When the B-ditantalum pentoxide (001) surface (d_slab = 8.0 Å) is calculated with PBEsol, the IP is 8.35 eV.
We ran PBEsol on neutral Al_{Mo} in W3Mo3Al2 in #155 (supercell size: 32 atoms) and found that its density of states within about 0.4 eV of the Fermi energy is 0.446 states/eV per atom.